Computed values

When gaseous GeCl2(NMe3) (name: dichloro(trimethylamine)germanium) is calculated with G0W0@ωB97X-D3(BJ)//ωB97X-D3(BJ), the binding energy of occupied level 7 (counted from the highest, with levels of like energy grouped) is 12.3 eV, the binding energy of occupied level 8 (counted from the highest, with levels of like energy grouped) is 14.2 eV, the binding energy of occupied level 9 (counted from the highest, with levels of like energy grouped) is 15.2 eV, the binding energy of occupied level 10 (counted from the highest, with levels of like energy grouped) is 15.7 eV, the binding energy of occupied level 11 (counted from the highest, with levels of like energy grouped) is 17.1 eV and the binding energy of occupied level 12 (counted from the highest, with levels of like energy grouped) is 18.0 eV.
When gaseous RhH(CO)2 (name: dicarbonylhydridorhodium) is calculated with G0W0@ωB97X-D3(BJ)//ωB97X-D3(BJ) (remark: not checked against measurements), the binding energy of occupied level 7 (counted from the highest, with levels of like energy grouped) is 16.2 eV, the binding energy of occupied level 8 (counted from the highest, with levels of like energy grouped) is 16.7 eV, the binding energy of occupied level 9 (counted from the highest, with levels of like energy grouped) is 19.1 eV, the binding energy of occupied level 10 (counted from the highest, with levels of like energy grouped) is 19.4 eV and the binding energy of occupied level 11 (counted from the highest, with levels of like energy grouped) is 35.2 eV.
We ran G0W0@ωB97X-D3(BJ)//ωB97X-D3(BJ) on gaseous FeCpCl(CO)2 (name: dicarbonylchloro(cyclopentadienyl)iron) (remark: not checked against measurements) and found that its binding energy of occupied level 7 (counted from the highest, with levels of like energy grouped) is 10.4 eV, its binding energy of occupied level 8 (counted from the highest, with levels of like energy grouped) is 10.5 eV, its binding energy of occupied level 9 (counted from the highest, with levels of like energy grouped) is 13.9 eV, its binding energy of occupied level 10 (counted from the highest, with levels of like energy grouped) is 14.0 eV, its binding energy of occupied level 11 (counted from the highest, with levels of like energy grouped) is 14.7 eV and its binding energy of occupied level 12 (counted from the highest, with levels of like energy grouped) is 15.2 eV.
When gaseous W(OMe)2 (name: dimethoxotungsten) is calculated with G0W0@ωB97X-D3(BJ)//ωB97X-D3(BJ) (remark: not checked against measurements; a ground state's spin is unsure), the binding energy of occupied level 7 (counted from the highest, with levels of like energy grouped) is 16.0 eV, the binding energy of occupied level 8 (counted from the highest, with levels of like energy grouped) is 17.3 eV, the binding energy of occupied level 9 (counted from the highest, with levels of like energy grouped) is 22.3 eV, the binding energy of occupied level 10 (counted from the highest, with levels of like energy grouped) is 23.0 eV, the binding energy of occupied level 11 (counted from the highest, with levels of like energy grouped) is 30.5 eV and the binding energy of occupied level 12 (counted from the highest, with levels of like energy grouped) is 31.3 eV.
When gaseous IrI(CO)3 (name: tricarbonyliodoiridium) is calculated with G0W0@ωB97X-D3(BJ)//ωB97X-D3(BJ) (remark: not checked against measurements), the binding energy of occupied level 7 (counted from the highest, with levels of like energy grouped) is 11.6 eV, the binding energy of occupied level 8 (counted from the highest, with levels of like energy grouped) is 15.5 eV, the binding energy of occupied level 9 (counted from the highest, with levels of like energy grouped) is 16.5 eV, the binding energy of occupied level 10 (counted from the highest, with levels of like energy grouped) is 17.0 eV, the binding energy of occupied level 11 (counted from the highest, with levels of like energy grouped) is 17.3 eV and the binding energy of occupied level 12 (counted from the highest, with levels of like energy grouped) is 18.1 eV.
When gaseous SeO2F2 (name: difluorodioxoselenium) is calculated with G0W0@ωB97X-D3(BJ)//ωB97X-D3(BJ), the binding energy of occupied level 7 (counted from the highest, with levels of like energy grouped) is 19.1 eV.
We ran G0W0@ωB97X-D3(BJ)//ωB97X-D3(BJ) on gaseous PEt2 (name: diethylphosphorus) (remark: not checked against measurements) and found that its binding energy of occupied level 7 (counted from the highest, with levels of like energy grouped) is 13.1 eV, its binding energy of occupied level 8 (counted from the highest, with levels of like energy grouped) is 13.6 eV, its binding energy of occupied level 9 (counted from the highest, with levels of like energy grouped) is 14.1 eV, its binding energy of occupied level 10 (counted from the highest, with levels of like energy grouped) is 15.2 eV, its binding energy of occupied level 11 (counted from the highest, with levels of like energy grouped) is 15.7 eV and its binding energy of occupied level 12 (counted from the highest, with levels of like energy grouped) is 17.1 eV.
We ran G0W0@ωB97X-D3(BJ)//ωB97X-D3(BJ) on gaseous ReO3(OMe) (name: methoxotrioxorhenium) (remark: not checked against measurements) and found that its binding energy of occupied level 7 (counted from the highest, with levels of like energy grouped) is 15.8 eV, its binding energy of occupied level 8 (counted from the highest, with levels of like energy grouped) is 17.1 eV, its binding energy of occupied level 9 (counted from the highest, with levels of like energy grouped) is 17.8 eV, its binding energy of occupied level 10 (counted from the highest, with levels of like energy grouped) is 23.7 eV, its binding energy of occupied level 11 (counted from the highest, with levels of like energy grouped) is 29.4 eV and its binding energy of occupied level 12 (counted from the highest, with levels of like energy grouped) is 32.2 eV.
When gaseous AsH2(SiMe3) (name: (trimethylsilyl)arsine) is calculated with G0W0@ωB97X-D3(BJ)//ωB97X-D3(BJ), the binding energy of occupied level 7 (counted from the highest, with levels of like energy grouped) is 14.0 eV, the binding energy of occupied level 8 (counted from the highest, with levels of like energy grouped) is 14.6 eV, the binding energy of occupied level 9 (counted from the highest, with levels of like energy grouped) is 15.6 eV and the binding energy of occupied level 10 (counted from the highest, with levels of like energy grouped) is 19.7 eV.
When gaseous Zr(OiPr)3 (name: triisopropoxozirconium) is calculated with G0W0@ωB97X-D3(BJ)//ωB97X-D3(BJ) (remark: not checked against measurements), the binding energy of occupied level 7 (counted from the highest, with levels of like energy grouped) is 13.7 eV, the binding energy of occupied level 8 (counted from the highest, with levels of like energy grouped) is 14.7 eV, the binding energy of occupied level 9 (counted from the highest, with levels of like energy grouped) is 15.3 eV, the binding energy of occupied level 10 (counted from the highest, with levels of like energy grouped) is 16.1 eV, the binding energy of occupied level 11 (counted from the highest, with levels of like energy grouped) is 19.0 eV and the binding energy of occupied level 12 (counted from the highest, with levels of like energy grouped) is 19.2 eV.
When gaseous Ni(CO)(CNMe) (name: carbonyl(methyl isocyanide)nickel) is calculated with G0W0@ωB97X-D3(BJ)//ωB97X-D3(BJ) (remark: not checked against measurements), the binding energy of occupied level 7 (counted from the highest, with levels of like energy grouped) is 15.0 eV, the binding energy of occupied level 8 (counted from the highest, with levels of like energy grouped) is 17.0 eV, the binding energy of occupied level 9 (counted from the highest, with levels of like energy grouped) is 18.1 eV, the binding energy of occupied level 10 (counted from the highest, with levels of like energy grouped) is 19.1 eV, the binding energy of occupied level 11 (counted from the highest, with levels of like energy grouped) is 25.5 eV and the binding energy of occupied level 12 (counted from the highest, with levels of like energy grouped) is 30.4 eV.
We ran G0W0@ωB97X-D3(BJ)//ωB97X-D3(BJ) on gaseous SiCl(NMe2)2 (name: chlorobis(dimethylamido)silicon) (remark: not checked against measurements) and found that its binding energy of occupied level 7 (counted from the highest, with levels of like energy grouped) is 11.9 eV, its binding energy of occupied level 8 (counted from the highest, with levels of like energy grouped) is 12.6 eV, its binding energy of occupied level 9 (counted from the highest, with levels of like energy grouped) is 12.7 eV, its binding energy of occupied level 10 (counted from the highest, with levels of like energy grouped) is 12.9 eV, its binding energy of occupied level 11 (counted from the highest, with levels of like energy grouped) is 13.3 eV and its binding energy of occupied level 12 (counted from the highest, with levels of like energy grouped) is 14.1 eV.
When gaseous Ir(acac)2 (name: bis(acetylacetonato)iridium) is calculated with G0W0@ωB97X-D3(BJ)//ωB97X-D3(BJ) (remark: not checked against measurements), the binding energy of occupied level 7 (counted from the highest, with levels of like energy grouped) is 8.9 eV, the binding energy of occupied level 8 (counted from the highest, with levels of like energy grouped) is 9.5 eV, the binding energy of occupied level 9 (counted from the highest, with levels of like energy grouped) is 10.1 eV, the binding energy of occupied level 10 (counted from the highest, with levels of like energy grouped) is 11.0 eV, the binding energy of occupied level 11 (counted from the highest, with levels of like energy grouped) is 12.2 eV and the binding energy of occupied level 12 (counted from the highest, with levels of like energy grouped) is 12.4 eV.
We ran G0W0@ωB97X-D3(BJ)//ωB97X-D3(BJ) on gaseous PtCl2(tmeda) (name: dichloro(tetramethylethylenediamine)platinum) (remark: not checked against measurements) and found that its binding energy of occupied level 7 (counted from the highest, with levels of like energy grouped) is 11.1 eV, its binding energy of occupied level 8 (counted from the highest, with levels of like energy grouped) is 12.7 eV, its binding energy of occupied level 9 (counted from the highest, with levels of like energy grouped) is 12.7 eV, its binding energy of occupied level 10 (counted from the highest, with levels of like energy grouped) is 13.5 eV, its binding energy of occupied level 11 (counted from the highest, with levels of like energy grouped) is 13.9 eV and its binding energy of occupied level 12 (counted from the highest, with levels of like energy grouped) is 14.1 eV.
We ran G0W0@ωB97X-D3(BJ)//ωB97X-D3(BJ) on gaseous Zr(CH2Ph)Cl3 (name: (benzyl)trichlorozirconium) (remark: not checked against measurements) and found that its binding energy of occupied level 7 (counted from the highest, with levels of like energy grouped) is 12.0 eV, its binding energy of occupied level 8 (counted from the highest, with levels of like energy grouped) is 12.2 eV, its binding energy of occupied level 9 (counted from the highest, with levels of like energy grouped) is 12.3 eV, its binding energy of occupied level 10 (counted from the highest, with levels of like energy grouped) is 12.7 eV, its binding energy of occupied level 11 (counted from the highest, with levels of like energy grouped) is 12.8 eV and its binding energy of occupied level 12 (counted from the highest, with levels of like energy grouped) is 13.1 eV.
When gaseous YCl3(PMe3) (name: trichloro(trimethylphosphine)yttrium) is calculated with G0W0@ωB97X-D3(BJ)//ωB97X-D3(BJ) (remark: not checked against measurements), the binding energy of occupied level 7 (counted from the highest, with levels of like energy grouped) is 14.7 eV, the binding energy of occupied level 8 (counted from the highest, with levels of like energy grouped) is 15.2 eV, the binding energy of occupied level 9 (counted from the highest, with levels of like energy grouped) is 15.8 eV, the binding energy of occupied level 10 (counted from the highest, with levels of like energy grouped) is 16.2 eV, the binding energy of occupied level 11 (counted from the highest, with levels of like energy grouped) is 18.8 eV and the binding energy of occupied level 12 (counted from the highest, with levels of like energy grouped) is 23.3 eV.
When gaseous Co(SiH3)(CO)3 (name: tricarbonyl(silyl)cobalt) is calculated with G0W0@ωB97X-D3(BJ)//ωB97X-D3(BJ) (remark: not checked against measurements), the binding energy of occupied level 7 (counted from the highest, with levels of like energy grouped) is 14.9 eV, the binding energy of occupied level 8 (counted from the highest, with levels of like energy grouped) is 15.0 eV, the binding energy of occupied level 9 (counted from the highest, with levels of like energy grouped) is 15.7 eV, the binding energy of occupied level 10 (counted from the highest, with levels of like energy grouped) is 15.8 eV, the binding energy of occupied level 11 (counted from the highest, with levels of like energy grouped) is 16.3 eV and the binding energy of occupied level 12 (counted from the highest, with levels of like energy grouped) is 18.3 eV.
We ran G0W0@ωB97X-D3(BJ)//ωB97X-D3(BJ) on gaseous Nb(NtBu)H3 (name: (tert-butylimido)trihydridoniobium) (remark: not checked against measurements) and found that its binding energy of occupied level 7 (counted from the highest, with levels of like energy grouped) is 14.1 eV, its binding energy of occupied level 8 (counted from the highest, with levels of like energy grouped) is 15.4 eV, its binding energy of occupied level 9 (counted from the highest, with levels of like energy grouped) is 15.6 eV, its binding energy of occupied level 10 (counted from the highest, with levels of like energy grouped) is 17.8 eV, its binding energy of occupied level 11 (counted from the highest, with levels of like energy grouped) is 22.5 eV and its binding energy of occupied level 12 (counted from the highest, with levels of like energy grouped) is 23.0 eV.
We ran G0W0@ωB97X-D3(BJ)//ωB97X-D3(BJ) on gaseous NHMe (name: methylaminyl radical) (remark: not checked against measurements) and found that its binding energy of occupied level 7 (counted from the highest, with levels of like energy grouped) is 16.6 eV, its binding energy of occupied level 8 (counted from the highest, with levels of like energy grouped) is 21.5 eV, its binding energy of occupied level 9 (counted from the highest, with levels of like energy grouped) is 22.0 eV, its binding energy of occupied level 10 (counted from the highest, with levels of like energy grouped) is 27.1 eV and its binding energy of occupied level 11 (counted from the highest, with levels of like energy grouped) is 28.2 eV.
We ran G0W0@ωB97X-D3(BJ)//ωB97X-D3(BJ) on gaseous SiCl2(OEt) (name: dichloro(ethoxo)silicon) (remark: not checked against measurements) and found that its binding energy of occupied level 7 (counted from the highest, with levels of like energy grouped) is 12.9 eV, its binding energy of occupied level 8 (counted from the highest, with levels of like energy grouped) is 13.3 eV, its binding energy of occupied level 9 (counted from the highest, with levels of like energy grouped) is 13.8 eV, its binding energy of occupied level 10 (counted from the highest, with levels of like energy grouped) is 14.1 eV, its binding energy of occupied level 11 (counted from the highest, with levels of like energy grouped) is 14.3 eV and its binding energy of occupied level 12 (counted from the highest, with levels of like energy grouped) is 14.4 eV.
We ran G0W0@ωB97X-D3(BJ)//ωB97X-D3(BJ) on gaseous BBrI (name: bromoiodoboron) (remark: not checked against measurements) and found that its binding energy of occupied level 7 (counted from the highest, with levels of like energy grouped) is 12.5 eV, its binding energy of occupied level 8 (counted from the highest, with levels of like energy grouped) is 13.0 eV, its binding energy of occupied level 9 (counted from the highest, with levels of like energy grouped) is 13.3 eV, its binding energy of occupied level 10 (counted from the highest, with levels of like energy grouped) is 15.7 eV, its binding energy of occupied level 11 (counted from the highest, with levels of like energy grouped) is 16.3 eV and its binding energy of occupied level 12 (counted from the highest, with levels of like energy grouped) is 22.0 eV.
When gaseous NiCl2(NHMe2) (name: dichloro(dimethylamine)nickel) is calculated with G0W0@ωB97X-D3(BJ)//ωB97X-D3(BJ) (remark: not checked against measurements), the binding energy of occupied level 7 (counted from the highest, with levels of like energy grouped) is 11.1 eV, the binding energy of occupied level 8 (counted from the highest, with levels of like energy grouped) is 11.2 eV, the binding energy of occupied level 9 (counted from the highest, with levels of like energy grouped) is 11.2 eV, the binding energy of occupied level 10 (counted from the highest, with levels of like energy grouped) is 11.5 eV, the binding energy of occupied level 11 (counted from the highest, with levels of like energy grouped) is 11.6 eV and the binding energy of occupied level 12 (counted from the highest, with levels of like energy grouped) is 11.8 eV.
When gaseous In(NH3) (name: ammineindium) is calculated with G0W0@ωB97X-D3(BJ)//ωB97X-D3(BJ) (remark: not checked against measurements), the binding energy of occupied level 7 (counted from the highest, with levels of like energy grouped) is 28.6 eV.
When gaseous Si(CF3)4 (name: tetrakis(trifluoromethyl)silane) is calculated with G0W0@ωB97X-D3(BJ)//ωB97X-D3(BJ) (remark: not checked against measurements), the binding energy of occupied level 7 (counted from the highest, with levels of like energy grouped) is 20.3 eV, the binding energy of occupied level 8 (counted from the highest, with levels of like energy grouped) is 20.9 eV, the binding energy of occupied level 9 (counted from the highest, with levels of like energy grouped) is 22.3 eV, the binding energy of occupied level 10 (counted from the highest, with levels of like energy grouped) is 24.3 eV, the binding energy of occupied level 11 (counted from the highest, with levels of like energy grouped) is 25.0 eV and the binding energy of occupied level 12 (counted from the highest, with levels of like energy grouped) is 39.0 eV.